## Rb₂AgCuF₆ (Fm-3m)
HSE06 results
maximum local magnetic moment: 1.24 Bohr magnetons
magnetic polarization J: 0.00 T
E(lowest non-FM order) − E(FM): -16 meV per magnetic atom